Simulation summary

La4Re6O19 (space group I23)
functional: r²SCAN
largest local spin moment inside an integration sphere: 0.37 Bohr magnetons
min E(other magnetic orders) − min E(altermagnetic orders): -1.0 meV per magnetic atom

Rb4AgNp3O12 (space group Im-3m)
functional: r2SCAN+U
largest local spin moment inside an integration sphere: 1.04 Bohr magnetons

Ba3NbV2O9 (space group Cm)
functional: r2SCAN+U
largest local spin moment inside an integration sphere: 1.43 Bohr magnetons
min E(other magnetic orders) − min E(altermagnetic orders): -111 meV per magnetic atom

Sc2Co (space group I4/mcm)
functional: r²SCAN
largest local spin moment inside an integration sphere: 0.87 Bohr magnetons

Cs2IrF6 (caesium hexafluoroiridate(IV)) (space group P-3m1)
functional: r²SCAN
largest local spin moment inside an integration sphere: 0.52 Bohr magnetons

Y2Mn3Ge5 (space group Ibam)
functional: r²SCAN
largest local spin moment inside an integration sphere: 3.35 Bohr magnetons
min E(other magnetic orders) − min E(altermagnetic orders): -35 meV per magnetic atom

MnNi3Al2 (space group P-3m1)
functional: r²SCAN
largest local spin moment inside an integration sphere: 3.61 Bohr magnetons

Rb2Fe4O7 (space group P-31m)
functional: r2SCAN+U
largest local spin moment inside an integration sphere: 3.99 Bohr magnetons

Rb2MnGeS4 (space group Fddd)
functional: r2SCAN+rVV10
largest local spin moment inside an integration sphere: 4.10 Bohr magnetons

WCrMn (space group Imma)
functional: r²SCAN
largest local spin moment inside an integration sphere: 2.05 Bohr magnetons
min E(other magnetic orders) − min E(altermagnetic orders): -68 meV per magnetic atom

CsIrTaO6 (space group Imma)
functional: r²SCAN
largest local spin moment inside an integration sphere: 1.01 Bohr magnetons
min E(other magnetic orders) − min E(altermagnetic orders): -33 meV per magnetic atom

KCuPO4 (potassium copper phosphate) (space group P2_1)
functional: r2SCAN+U
largest local spin moment inside an integration sphere: 0.73 Bohr magnetons
min E(other magnetic orders) − min E(altermagnetic orders): -1.0 meV per magnetic atom

K2Ni2NpS4 (space group C2/m)
functional: r²SCAN
largest local spin moment inside an integration sphere: 3.05 Bohr magnetons

K2Sc2USe6 (space group C2/m)
functional: r2SCAN+rVV10
largest local spin moment inside an integration sphere: 1.98 Bohr magnetons

Cu2VO3(PO4) (space group Cm)
functional: r2SCAN+U
largest local spin moment inside an integration sphere: 0.73 Bohr magnetons
min E(other magnetic orders) − min E(altermagnetic orders): -4.2 meV per magnetic atom

FeAuSb4 (space group P2_1/c)
functional: r²SCAN
largest local spin moment inside an integration sphere: 2.05 Bohr magnetons
min E(other magnetic orders) − min E(altermagnetic orders): -15 meV per magnetic atom